Q: What does r2SCAN+U give for CaV2(PO4)2 (space group C2/c)?
A: The volume is 12.3 Å³ per atom.